Calculated properties

We ran r²SCAN on an O atom (bonded to 1 In, 1 Ga and 1 Zn; 3.17 Å from the defect) at an O vacancy (charge 0; the missing O was bonded to 3 In and 1 Ga; nearest metals In at 1.6 Å, In at 2.2 Å, In at 2.5 Å, Ga at 2.6 Å and Zn at 3.4 Å) in low-density amorphous structure of InGaZnO₄ at 4.75 grams per cubic centimetre (remark: such values missed their lab check; a learned potential made the glass) and found that its electric quadrupole coupling constant C_Q of the O-17 nucleus is 6.08 MHz and its asymmetry ηQ of the quadrupole coupling tensor is 0.45.